First-principles data

[HSE06 on r²SCAN geometries] amorphous In-Ga-Zn-O (In:Ga:Zn = 1:2:1), Zn atom (bonded to 4 O; 2.83 Å from the defect) at interstitial H (charge -1; as H on metal; nearest metals Zn at 1.8 Å, In at 1.9 Å, Zn at 2.8 Å, Ga at 3.0 Å and Zn at 3.2 Å) (remark: such values missed their lab check; a learned potential made the glass; usually not the lowest form at this charge; includes a lasting rearrangement of the glass): zinc-67 quadrupolar coupling C_Q = -21.6 MHz
[transition-state theory on ωB97M-V//r²SCAN+rVV10] amorphous SiO2 with 4.1 OH/nm², reaction [C11H19O2]* + Mo(CO)6 → [C11H19O2]Mo(CO)5* + CO at a full inhibitor layer of 2,2,6,6-tetramethyl-3,5-heptanedione (enol) (bound by Hthd + OH* → C11H19O2* + H2O; 1.4 per nm²), less one molecule per cell,, 1.45 nm² surface unit cell, gas-phase pressure of 10 Pa (remark: not checked against measurements; from a constrained structure, not a true saddle; one patch of a glass that a learned potential made; other bonds change too; the slab has a lower form; with estimated vibrations): log₁₀ of the net reaction rate per surface site (s⁻¹) at 150 °C, side reactions ignored = -23.0, log₁₀ of the net reaction rate per surface site (s⁻¹) at 250 °C, side reactions ignored = -18.7, log₁₀ of the net reaction rate per surface site (s⁻¹) at 350 °C, side reactions ignored = -15.7
[ωB97M(2)//PBE0-D3(BJ)] gas-phase reaction V(OtBu)4 + NH3 → V(NH2)(OtBu)3 + tBuOH (remark: not checked against measurements; the barrier from the reactants' complex may be much higher): one-step enthalpic barrier at 298 K, measured from the isolated reactants = 83.5 kJ mol⁻¹
[r²SCAN+rVV10] wurtzite AlN with Zn on 16.7% of the cation sites and V on 8.33% of the cation sites, stress-free, one quasi-random Al36Zn8V4N48 cell, lowest unconstrained path found for polarization reversal in 48 formula units: volume per cation at the transition state = 21.76 Å³, transition-state c/a ratio = 1.612, calculated E_gap (at the transition state) = 0.64 eV